DFT results

crystal	space group	system	functional	remark	surface energy [J/m²]
SrIn2As2	P63/mmc	(10-10) surface	DFT-r2SCAN	-	0.64
Tl2Se2S(111) surface	Cmc2_1	-	r2SCAN+rVV10	perhaps lowered by a distortion	0.31
Cs3SbS3(111) surface	P2_13	-	r2SCAN+rVV10	-	0.29
YPtAs(10-14) surface	P6_3/mmc	-	r2SCAN+rVV10	-	1.33
D019 Fe3Ge	P63/mmc	(21-30) surface	DFT-r2SCAN	-	1.70
Cd3BeSe4(210) surface	P-43m	-	r2SCAN+rVV10	-	0.74
Mg4Te3Se	P-43m	(110) surface	r2SCAN+rVV10	-	0.49
zabuyelite (Li2CO3)	C2/c	(10-1) surface	DFT-r2SCAN	-	0.38
B33 HfPt(010) surface	-	-	DFT-r2SCAN	-	1.85
Ta3NbB(061) surface	Cmcm	-	r2SCAN+rVV10	-	3.21
Mo4GaAlC2(10-11) surface	P-6m2	-	DFT-r2SCAN	-	2.04
BeSnSb2	I-42d	(114) surface	r2SCAN+rVV10	-	0.81